Computed values

DFT (r2SCAN) run on CHf2N2Nb in #44 finished: density of states N(E) averaged over approximately EF ± 0.2 eV = 0.299 states/eV per atom, directionally averaged bare plasma frequency = 6.468 eV, ⟨ρλ⟩ (orientational average) = 9.728 10⁻¹⁶ Ω m²
optPBE-vdW run on AlC2Mo2Ti MAX phase finished: calculated energy gap = 0.0 eV
DFT (LDA) run on Cl4OW in #79, -1% biaxial strain in the (001) plane finished: calculated lowest direct bandgap = 1.895 eV
MACE-MPA-0 (machine-learned potential) run on MgRuSc in #189 finished: min. optical phonon freq. at Γ (imag. as negative) = 66.04 cm-1
DFT (r2SCAN) run on CsO8RbSe2Sr in #160 finished: length of lattice vector a = 5.816 Å, c = 22.79 Å, ρ = 4.416 g/cc, mean nearest-neighbour distance = 1.900 Å
DFT (r2SCAN) run on ordered Sc0.2In0.6Al0.2N in #160, +2% uniaxial strain along [1-100] finished: strain energy Es = 2.895 meV/atom, axial stress under uniaxial loading (tensile positive) = 3.278 GPa
DFT (PBEsol) run on Sc3GaAl2N6 in P-3m1 finished: static dielectric constant κ = 35
PET-MAD-S 1.6+D3(BJ) (machine-learned potential) run on K2S2Se2SnTh in #10 finished: volume = 29 Å³ per atom
PET-MAD-S 1.6 (machine-learned potential) run on HfTi2Zn in P4/mmm finished: modulus of rigidity (Hill average) = 28.53 GPa, E_Hill = 78.39 GPa, second-order elastic constant C11 = 120.7 GPa, second-order elastic constant C12 = 102.6 GPa, second-order elastic constant C13 = 91.62 GPa, second-order elastic constant C33 = 120.2 GPa
PET-OMAD-S (machine-learned potential) run on Ti3N4 in R-3m finished: ΔEf = -1.4 eV atom⁻¹
DFT (r2SCAN) run on ordered Hf2Ga0.5Al0.5N in #187, on the lattice of Ti4GaAlN2 finished: mean nearest-neighbour distance = 2.281 Å, average of the 3 shortest interatomic distances from the Hf site = 2.138 Å
LAK run on CuPd3Sn2 in #123 finished: density of states N(E) averaged over approximately EF ± 0.2 eV = 0.435 states/eV per atom
DFT (r2SCAN) run on SnS2 in I-42d finished: volume = 29 Å³ per atom
hybrid DFT (HSE06) run on O3PbTi in #221, on the lattice of PbWO3 finished: calculated energy gap = 2.8 eV
DFT (PBEsol) run on ordered In0.5Al0.5N in #156, +1% uniaxial strain along [0001] finished: directional harmonic mean hole mass ⟨1/mh*⟩⁻¹ = 0.378 m_e, strain energy Es = 1.106 meV/atom, axial stress under uniaxial loading (tensile positive) = 2.867 GPa
SevenNet-l3i5 (machine-learned potential) run on Ga3Mg2SiY6 in #107 finished: min. optical phonon freq. at Γ (imag. as negative) = 65.49 cm-1